crystal  case  method  remark  proton-to-deuteron diffusion coefficient ratio at 100 °C  proton-to-deuteron diffusion coefficient ratio at 200 °C  proton-to-deuteron diffusion coefficient ratio at 300 °C
H interstitial in an amorphous In-Ga mixed oxide (In:Ga = 1:2 by moles of metal)  180-atom sample no. 8  r2SCAN + transition-state theory  a learned potential made the glass; not checked against measurements  1.5  1.4  1.4